First-principles data

bcc sodium by revTPSS -> longitudinal elastic wave velocity 3.34 km s⁻¹, transverse sound velocity 1.67 km s⁻¹, Debye characteristic temperature 154 K [experiment: longitudinal speed of sound 3310 m/s (293 K), transverse speed of sound 1.7 km/s (293 K), Debye temperature 160 K (average value)]
Mg3 Mn1 Se4 [P-43m] by r2SCAN + SOC -> Mn orbital moment for magnetization along the a axis 0.011 μ_B, orbital moment μ<sub>L</sub> of Mn for b-axis magnetisation 0.011 μ_B
Zn4BeS5 [I-4m2], interstitial Zn, in the growth that favours it most by r2SCAN with HSE06 band edges (remark: further charges may be stable) -> formation energy with the Fermi level at midgap 2.07 eV
Ag1 Ca2 Pt2 [C2/c] by DFT-r2SCAN -> electric field gradient V<sub>zz</sub> at Pt -31.6 ×10²¹ V/m², η<sub>Q</sub>(Pt) 0.92